Compound & Functional & Remark & Log10 of the forward rate constant in s⁻¹ (200 °C) & Log10 of the forward rate constant in s⁻¹ (300 °C) & Log10 of the forward rate constant in s⁻¹ (400 °C) & Log10 of the backward rate constant in s⁻¹ (300 °C, per site at unit coverages) \\
\hline
decomposition of adsorbed CHCHC to adsorbed CHC and adsorbed CH on the Ru(0001) surface & harmonic transition-state theory on rev-vdW-DF2 & this method missed its lab check on barriers & 4.6 & 6.2 & 7.3 & 2.5 \\